Calculated properties

* 3-atom Pt cluster on bare C54 TiSi$_2$, (001) face, putative global minimum, including any reaction with the surface: r2SCAN+rVV10 (remark: may include a change of the surface itself; it reacts with the surface, and a lower structure may well be missing; the thin slab distorts; the surface is metastable, as it has a lower form) shortest Pt-Pt bond length in the cluster 3.11 Å, d$_{min}$(Si_surf) 2.24 Å, total Bader charge of the cluster -4.56 e, μ$_{spin}$(cluster), Hirshfeld 0.0 μ_B, adhesion energy relative to the free cluster frozen in its supported geometry (positive = bound) 19.32 eV
* ditungsten carbide (P$\bar{3}$1m), $\mathrm{O_{i}}$ migration, O surrounded by 4 W and 3 C at the rate-determining saddle point for three-dimensional diffusion: r2SCAN (remark: rough, from a coarse k-mesh) relaxation volume 8.8 Å³
* c-[CH$_2$CH$_2$CHCHCH$_2$CHCHCH]* + O* → c-[CCHCH$_2$CH$_2$CHCHCH$_2$CH]* + OH* on Pt(111): rev-vdW-DF2 (remark: this method missed its lab check) activation energy relative to the separately adsorbed reactants 1.55 eV
* hafnium silicate (I4$_1$/amd), silicon-on-hafnium antisite complexed with a silicon-on-hafnium antisite (SiHf–SiHf), charge +3, C1 symmetry, local vibrational mode: the 4th highest of 4 found about its light atoms, in a phonon gap: r2SCAN (remark: its lab check passed, but had no case like this; further local modes may be missing; may lie within the host's longitudinal optical band) harmonic vibrational wavenumber 710 cm^-1, ω$_{harm}$ (both defect Si atoms as ³⁰Si instead of ²⁸Si) 705 cm^-1
* an intermediate of the gas-phase insertion TiI4 + GeH2 → Ti(GeH2I)I3, singlet, with both the old and the new bonds: PBE0-D3(BJ)//ωB97X-D3(BJ) (remark: not checked against measurements) H − H(separated reactants) at 298 K -137.0 kJ mol⁻¹
* amorphous InGaZnO_x (In/Ga/Zn molar ratio 3/1/2), O atom (neighbours Zn at 1.98 Å (which has 4 O), Zn at 1.99 Å (5 O), In at 2.12 Å (6 O), In at 2.26 Å (5 O)), melt-quench model no. 6, without defects, 1 eV smearing, energy calibration from the experimental ZnO peak position: LAK with a full core hole on r2SCAN geometries (remark: not checked against measurements; a learned potential made the glass) cross section at the 1st of 3 maxima in the O K-edge NEXAFS spectrum 1.14 Mb, σ$_{peak}$ (O K-edge, 2nd of 3 peaks) 0.72 Mb, σ$_{peak}$ (O K-edge XAS, peak 3 of 3) 0.35 Mb
* orthorhombic Hf$_{0.5}$Zr$_{0.5}$O$_2$(100) film on an amorphous SiO$_2$ substrate, O atom (bonded to 2 Si at 1.62 to 1.64 Å with an angle of 114°; 2.5 Å from the defect's centre; 4.4 Å into the amorphous SiO2 from the interface) at an O vacancy (charge 0; 5.7 Å into the amorphous SiO2 from the interface) in a stack: PBEsol ΔSCF on HSE06 geometries (remark: atoms' shifts narrowly missed their lab check; one small model of the interface; the alloy is an ordered stand-in; includes this model's interface dipole) ΔBE O 1s vs. the mean reference line in pristine orthorhombic Hf$_{0.5}$Zr$_{0.5}$O$_2$ 1.30 eV, O 1s initial-state shift relative to the mean line in orthorhombic-phase Hf$_{0.5}$Zr$_{0.5}$O$_2$ without the defect -0.15 eV, O 1s ΔBE, final-state part (ref. mean line inside defect-free o-Hf$_{0.5}$Zr$_{0.5}$O$_2$) 1.45 eV
* Si(110) with top-site H termination (one H per top Si atom) and 0.8 I per nm² substituted for H, reaction H(surface) + 1/2 I2(g) → I(surface) + 1/2 H2(g), 1.25 nm² surface cell: rev-vdW-DF2//r2SCAN+rVV10 (remark: r2SCAN+rVV10 missed its lab check on metals) coverage-averaged reaction energy, 0 → this coverage -0.89 eV